Calculated properties

[RPBE] Σ5 (210)[001] STGB self-diffusion in fcc Ir (remark: the same calculation in r2SCAN missed its lab check): activation energy for diffusion along [001] (including any defect formation energy) = 2.44 eV, activation energy for diffusion along [1-20] (including any defect formation energy) = 2.71 eV, change in diffusion activation energy from bulk to boundary (direction of lowest activation energy) = -1.63 eV
[RPBE] diffusion of Nb along the fcc Rh Σ5 (210)[001] symmetric tilt GB (remark: the same calculation in r2SCAN missed its lab check): activation energy for diffusion along [001] (including any defect formation energy) = 1.98 eV, activation energy for diffusion along [1-20] (including any defect formation energy) = 2.22 eV, change in diffusion activation energy from bulk to boundary (direction of lowest activation energy) = -1.45 eV, Ea,gb(min) − Ea,bulk + ΔE_seg = -1.53 eV
[RPBE] Al diffusion along the Σ7 (111) twist grain boundary in fcc Cu (remark: the same calculation in r2SCAN missed its lab check): activation energy for diffusion along [3-2-1] (including any defect formation energy) = 1.24 eV, activation energy for diffusion along [14-5] (including any defect formation energy) = 1.24 eV, change in diffusion activation energy from bulk to boundary (direction of lowest activation energy) = -0.39 eV, Ea,gb(min) − Ea,bulk + ΔE_seg = -0.44 eV
[RPBE] Ag diffusion along the (11-21)[1-100] symmetric tilt grain boundary in hcp Ru (remark: the same calculation in r2SCAN missed its lab check): activation energy for diffusion along [1-100] (including any defect formation energy) = 2.99 eV, activation energy for diffusion along [11-2-6] (including any defect formation energy) = 3.02 eV, change in diffusion activation energy from bulk to boundary (direction of lowest activation energy) = -1.45 eV, Ea,gb(min) − Ea,bulk + ΔE_seg = -1.91 eV